Computed values

Calculations on orthorhombic Fe₅Pt₄Ni₇ (Pmmm) with DFT (LDA) (remark: doubtful: it includes the strain energy of another functional's geometry) yield an energy of formation of -0.1 eV per atom.
With DFT (r2SCAN), we obtain for the (100) surface of BeCd3S4 (I-42m) (11.2 Å film) an electron affinity of 5.2 eV.
With HISS, we obtain for a (0001) surface slab of Rh₂Pd₃ (around 11 Å thick, {111} surface in the parent cubic setting) a density of states within about 0.2 eV of the Fermi level of 1.002 states/eV per atom.
Calculations on the neutral arsenic vacancy (VAs) (site 2 of 5) in monoclinic InAl₅As₅Sb (Cm) (calculated in a cell of 36 atoms) with DFT-PBEsol (remark: doubtful) yield a net spin moment of the cell of 0.244 μB and a largest spin moment on one atom of 0.022 μB.
Calculations on a neutral Co-on-Hf antisite in HfCo2Ga (Fm-3m) (32-atom cell, from the pure elements) with r2SCAN+rVV10 yield a defect formation energy of 1.6 eV.
With BEEF-vdW, we obtain for the (10-10) surface of V2ZnN (P63/mmc) (9.9 Å film) a density of states within about 0.2 eV of the Fermi level of 0.638 states/eV per atom.
Calculations on Se substituting for O (site 1 of 3) in titanite-type CaGe2O5 (C2/c) (1 in 20) with hybrid DFT (HSE06) yield a calculated widest gap near the Fermi level of 3.216 eV and a calculated gap between filled and empty levels of 3.216 eV.
With DFT (LDA), we obtain for a bromine atom occupying a sulfur lattice site (BrS) (next to 2 Ti and 1 Zr) in monoclinic ordered Zr₀.₅Ti₀.₅S₂ (C2/m) (substitution level 1/24) a calculated widest gap near the Fermi level of 0.444 eV and a calculated gap between filled and empty levels of 0.000 eV.
With r2SCAN+SOC, we obtain for a gold atom occupying a zinc lattice site (AuZn) (8-fold site) in rhombohedral Ca₄Zn₃Sn (R3̄m) (substitution level 1/12) a substitution energy of -1.2 eV.
With DFT (r2SCAN), we obtain for the tetragonal Pt₄Cu₅ (100) surface (I4/mmm) (3.9 Å slab) (remark: doubtful) a density of states within about 0.2 eV of the Fermi level of 0.910 states/eV per atom.
With DFT (r2SCAN), we obtain for a (100) film of Rb2NaMnF6 (about 12 Å thick) a net moment of 0.4 μB per atom.
Calculations on a 2D sheet of monoclinic HgPtCl₆ (C2/m) (1 monolayer) with PET-OMat-S+D3(BJ) (machine-learned potential) yield a cleavage energy of 0.2 J/m².
Calculations on the trigonal Ti₂Co₂NiSi₄ (112̄0) surface (P3̄m1) (3.8 Å slab) with DFT (r2SCAN) yield a surface energy of 1.9 J/m².
Calculations on the neutral sulfur vacancy (VS) (6-fold site) in rhombohedral Bi₂Sb₂S₃ (R3̄m) (28-atom cell, chemical potentials of the pure elements) with SG4 (remark: doubtful: it includes the strain energy of another functional's geometry) yield a defect formation energy of 2.0 eV.
With HSE12s, we obtain for the rhombohedral TaIr₃ (0001) surface (R3̄m) (11.1 Å slab) a work function of 5.6 eV.
With SOGGA, we obtain for hexagonal Ag₅Se (P6̄2m) a density of states within about 0.4 eV of the Fermi level of 0.206 states/eV per atom.
With DFT (r2SCAN), we obtain for the tetragonal Pd₅Ni₂ (100) surface (I4/mmm) (5.4 Å slab) (remark: doubtful: the cells may differ in a second way, such as a distortion that only some of them made, so their differences needn't come from the stated change) a work function of 4.8 eV.
With DFT (r2SCAN), we obtain for a (110) film of MgZrZn2 (about 9 Å thick, with In for the outermost Mg) a work function of 4.0 eV.
Calculations on monoclinic Cs₂GeSb₂ (C2/c) with DFT-PBEsol yield a calculated widest gap near the Fermi level of 0.382 eV and a calculated gap between filled and empty levels of 0.382 eV.
Calculations on a neutral La vacancy (14-fold site) in La5Ag2Sn (I4/mcm) (32-atom cell) with mBEEF yield a density of states within about 0.4 eV of the Fermi level of 1.220 states/eV per atom.
Calculations on the (10-10) surface of Hf3IrAu2Al3 (P-62m) (5.8 Å film) with SG4 yield a density of states within about 0.2 eV of the Fermi level of 0.787 states/eV per atom.
With DFT (r2SCAN), we obtain for rhombohedral RbTbS₂ (R3̄m) a net moment of 1.5 μB per atom.
With hybrid DFT (HSE06), we obtain for the (110) surface of InGaSb2 (Pmc21) (11.6 Å film) (remark: doubtful: it includes the strain energy of another functional's geometry) a surface energy of 0.4 J/m².
Calculations on the hexagonal VMoN₂ (112̄0) surface (P6̄m2) (4.2 Å slab) with r2SCAN+D3(BJ)-ATM yield a work function of 4.0 eV.
With DFT (r2SCAN), we obtain for tetragonal Ca₃LaY₄C₁₆ (I4mm) a density of states within about 0.4 eV of the Fermi level of 0.203 states/eV per atom and an energy of mixing from LaYC4 and CaYC4 in the P4/nmm structure of 2.393 meV/atom.
With r2SCAN+D3(BJ), we obtain for a 2D sheet of monoclinic CuAsF₅ (C2/c) (2 ML) (remark: not the ground state) a hole mass (harmonic mean over directions) of 1.441 m_e and a largest spin moment on one atom of 0.785 μB.
With hybrid DFT (HSE06), we obtain for a (010) surface slab of Sr₂Ag₂Ge (ca. 12 Å thick, in the ordered crystal's own setting, outermost Ag sites occupied by Zn) a density of states within about 0.2 eV of the Fermi level of 0.334 states/eV per atom.
Calculations on Fe2PdMnCo5 (Cm) with hybrid DFT (HSE06) (remark: doubtful: it includes the strain energy of another functional's geometry) yield an energy of formation of 0.0 eV per atom.
Calculations on a nickel atom occupying an aluminum lattice site (NiAl) in cubic TiMo₂Al (F4̄3m) (substitution level 1/16) with DFT (r2SCAN) yield a density of states within about 0.4 eV of the Fermi level of 0.783 states/eV per atom.
With r2SCAN+SOC, we obtain for orthorhombic Pt₆Cu₅Sb (Immm) a calculated band gap of 0.0 eV.
With HSE06+D3(BJ), we obtain for a 2D sheet of tetragonal Nb₂Se (P4/nmm) (3 ML) a calculated band gap of 0.0 eV.
Calculations on neutral interstitial strontium (Srᵢ) in trigonal SrRuCoO₆ (P312) (calculated in a cell of 27 atoms) with DFT (r2SCAN) yield a largest shift of a host atom of 0.506 Å.